First-principles data

1. Mg2Rh3In5 (C2/c): r²SCAN average Mg Bader charge 1.53 e, average Rh Bader charge -1.26 e, average In Bader charge 0.14 e
2. AgCrTiSe4 (Ima2): r²SCAN average Ag Bader charge 0.37 e, average Cr Bader charge 1.27 e, average Ti Bader charge 1.75 e, average Se Bader charge -0.85 e
3. MgZn(TeO3)2 (C2/c): r²SCAN average Mg Bader charge 1.77 e, average Zn Bader charge 1.36 e, average Te Bader charge 2.35 e, average O Bader charge -1.31 e
4. Hf4MoAu3 (P4/mmm): r²SCAN average Hf Bader charge 1.47 e, average Mo Bader charge -1.14 e, average Au Bader charge -1.58 e
5. ScNi4Si2 (P42/mnm): r²SCAN average Sc Bader charge 1.64 e, average Ni Bader charge -0.43 e, average Si Bader charge 0.04 e
6. PZT 20/80 (Cmm2): r²SCAN average Pb Bader charge 1.42 e, average Zr Bader charge 2.63 e, average Ti Bader charge 2.29 e, average O Bader charge -1.26 e
7. LaCr2C2 (Fddd): r²SCAN average La Bader charge 1.43 e, average Cr Bader charge 0.99 e, average C Bader charge -1.70 e
8. YMg2Pt9 (R-3m): r²SCAN average Y Bader charge 1.95 e, average Mg Bader charge 1.67 e, average Pt Bader charge -0.59 e
9. WMo3 (R-3m): r²SCAN average W Bader charge -0.17 e, average Mo Bader charge 0.06 e
10. C6H10N4O4 (P-1): r2SCAN+rVV10 average C Bader charge 0.96 e, average H Bader charge 0.27 e, average O Bader charge -1.06 e, average N Bader charge -1.06 e
11. Y2CoAl3 (P6_3/mmc): r²SCAN average Y Bader charge 1.44 e, average Co Bader charge -1.51 e, average Al Bader charge -0.46 e
12. Fe6RhIr (P4/mmm): r²SCAN average Fe Bader charge 0.35 e, average Rh Bader charge -0.87 e, average Ir Bader charge -1.26 e
13. K2Hf2O5 (Pnna): r²SCAN average K Bader charge 0.84 e, average Hf Bader charge 2.66 e, average O Bader charge -1.40 e
14. Ti5Co4Ga (P4/mmm): r²SCAN average Ti Bader charge 1.25 e, average Co Bader charge -1.29 e, average Ga Bader charge -1.09 e
15. NbNiAuZn (P4mm): r²SCAN average Nb Bader charge 0.96 e, average Ni Bader charge -0.57 e, average Au Bader charge -0.71 e, average Zn Bader charge 0.32 e
16. Hf3Ru3GeSi2 (P-62m): r²SCAN average Hf Bader charge 1.68 e, average Ru Bader charge -0.92 e, average Ge Bader charge -0.27 e, average Si Bader charge -1.00 e